r2SCAN with HSE06 band edges gives the point defect Cr(Zn) in SrCaZnP2 (strontium calcium zinc phosphide) [Cmc2_1] a transition level above valence band (+1/0) of 0.19 eV, a transition level below conduction band (+1/0) of 0.81 eV, a transition level above valence band (0/-1) of 0.70 eV and a transition level below conduction band (0/-1) of 0.31 eV.
DD-RSH-CAM predicts that the point defect Li(Mg) in CaMgP2O7 [P-1] (remark: further charges may be stable) has a transition level above valence band (0/-1) of 2.40 eV and a transition level below conduction band (0/-1) of 7.33 eV.
PBE0 gives the N(O)–N(O) center in zircon (ZrSiO4) (remark: the host may rearrange around N_O–N_O(+3)) a transition level above valence band (+3/+1) of 2.27 eV.
r2SCAN+rVV10 with HSE06 band edges predicts that Mg on Y's site in CaYCuTeSe2 [Cmcm] has a transition level above valence band (0/-1) of 0.03 eV and a transition level below conduction band (0/-1) of 1.44 eV.